* amorphous Al₂O₃ film on amorphous SiO₂, Al atom (bonded to 4 O at 1.70 to 1.80 Å; 2.3 Å from the defect's centre; at the interface) at interstitial H (charge +1; 1.5 Å into the amorphous SiO2 from the interface) in a stack: r2SCAN ΔSCF on HSE06 geometries (remark: atoms' shifts narrowly missed their lab check; one small model of the interface; includes a wider rearrangement of the stack; the frozen core made Al's shifts 12% off in test molecules; not converged with the cell's size) XPS binding-energy shift of Al 2p from the same atom's defect-free value 0.34 eV
* α-Al₂O₃, P(O) defect, charge -1, atom: Al with 5 O at 1.81 to 2.16 Å and 1 P at 2.09 Å, 2.1 Å from the defect: PBEsol ΔSCF on r2SCAN geometries (remark: such values missed their lab check, which had only other elements) Al 2p binding energy shift with respect to the pristine bulk -1.47 eV
* amorphous Al₂O₃ film on amorphous InGaZn₄O₇, Al atom (bonded to 4 O at 1.70 to 1.79 Å; 5.5 Å into the amorphous Al2O3 from the interface) in a stack: HSE06 ΔSCF (remark: atoms' shifts narrowly missed their lab check; one small model of the interface; the frozen core made Al's shifts 12% off in test molecules) Al 2p binding energy shift relative to the average inside the amorphous Al₂O₃ -0.40 eV
* w-AlN, nearest-neighbor C(N)–V(N) pair, charge +2, atom: Al with 2 N at 1.83 Å and 1 C at 1.85 Å, 1.8 Å from the defect: PBEsol ΔSCF on r2SCAN geometries (remark: such values missed their lab check, which had only other elements) Al 2p binding energy shift with respect to the pristine bulk 0.71 eV
* amorphous Al₂O₃ film on amorphous InGaZnO₄, Al atom (bonded to 3 O at 1.74 to 1.80 Å and 1 N at 1.78 Å; bonded to the added N; 0.5 Å into the amorphous Al2O3 from the interface) at an O vacancy with added N (charge -1; 0.1 Å into the amorphous InGaZnO4 from the interface) in a stack: HSE06 ΔSCF (remark: atoms' shifts narrowly missed their lab check; one small model of the interface; includes a wider rearrangement of the stack; the frozen core made Al's shifts 12% off in test molecules) Al 2p BE shift (reference: mean peak position inside the amorphous Al₂O₃, defect absent) -0.91 eV
* amorphous Al2O3 on amorphous InGa3Zn2O8, Al atom (bonded to 5 O at 1.75 to 2.18 Å; 0.1 Å into the amorphous InGa3Zn2O8 from the interface) in a stack: r2SCAN ΔSCF on HSE06 geometries (remark: atoms' shifts narrowly missed their lab check; one small model of the interface; the frozen core made Al's shifts 12% off in test molecules; includes this model's interface dipole) Al 2p binding energy shift relative to the average inside the amorphous Al₂O₃ -0.46 eV
* Al₂O₃ on (0001)-oriented Al₀.₂₅Ga₀.₇₅N, Al atom (bonded to 4 O at 1.75 to 1.83 Å; 4.8 Å into the amorphous Al2O3 from the interface at the Ga face (0001) of Al0.25Ga0.75N) in a stack: r2SCAN ΔSCF on HSE06 geometries (remark: atoms' shifts narrowly missed their lab check; one small model of the interface; the glass has partly ordered; the frozen core made Al's shifts 12% off in test molecules; includes this model's interface dipole) Al 2p XPS peak shift toward higher binding energy from the average position inside the Al₀.₂₅Ga₀.₇₅N 1.60 eV
* amorphous Al2O3 between TiN(001) electrodes, Al atom (bonded to 4 O at 1.73 to 1.80 Å; 2.7 Å into the amorphous Al2O3 from the electrode's outer plane) in a stack: LAK ΔSCF on r2SCAN geometries (remark: atoms' shifts narrowly missed their lab check; one small model of the interface; the stack has a lower, rebuilt form; the shift's zero is unsure by a few tenths of an eV; the frozen core made Al's shifts 12% off in test molecules) Al 2p binding energy shift relative to the average in amorphous Al₂O₃ at 3 to 5.5 Å from the metal -0.88 eV
* amorphous ZrO2 on amorphous Al2O3, Al atom (bonded to 4 O at 1.78 to 1.92 Å; 2.1 Å from the defect's centre; 0.1 Å into the amorphous Al2O3 from the interface) at an O vacancy (charge +2; 0.6 Å into the amorphous ZrO2 from the interface) in a stack: PBEsol ΔSCF on HSE06 geometries (remark: atoms' shifts narrowly missed their lab check; one small model of the interface; includes a wider rearrangement of the stack; the frozen core made Al's shifts 12% off in test molecules) XPS binding-energy shift of Al 2p from the same atom's defect-free value 0.79 eV, initial-state part of the defect-induced Al 2p BE shift (same atom, with vs. without the defect) 0.76 eV, final-state relaxation contribution to the Al 2p BE shift vs. the same atom with no defect 0.03 eV
* InGaZnO₄ [P2/m], nearest-neighbor Al(Zn)–V(Zn) pair, Ga and Zn ordered in rows, charge -1, atom: Al with 5 O at 1.81 to 1.97 Å, part of the defect: HSE06 ΔSCF on r2SCAN geometries (remark: such values missed their lab check, which had only other elements) Al 2p core-level binding energy shift relative to substitutional Al on the Ga site in charge state 0 -0.20 eV
* Al₂O₃ on (0001)-oriented GaN, Al atom (bonded to 5 O at 1.82 to 1.93 Å; 2.3 Å from the defect's centre; 4.2 Å into the amorphous Al2O3 from the interface at the N face (000-1) of GaN) at interstitial H (charge +1; 3.5 Å into the amorphous Al2O3 from the interface at the N face (000-1) of GaN) in a stack: r2SCAN ΔSCF on HSE06 geometries (remark: atoms' shifts narrowly missed their lab check; one small model of the interface; the glass has partly ordered; includes a wider rearrangement of the stack; the frozen core made Al's shifts 12% off in test molecules) XPS binding-energy shift of Al 2p from the same atom's defect-free value 0.21 eV